DFT results

The (Si_Ga–Be_Ga) defect complex in beta-Ga2O3 [C2/m] (spin-1/2 complex with charge +1 and roughly Cs symmetry, on one Ga site with 4 bonds to O averaging 1.84 Å and another with 4 averaging 1.84 Å) was studied in PBEsol on HSE06 geometries, where its net spin on all the Be atoms equals -0.01 electrons, its net spin on all the Ga atoms equals -0.01 electrons, its net spin on all the O atoms equals 1.02 electrons and its net spin on all the Si atoms equals 0.00 electrons.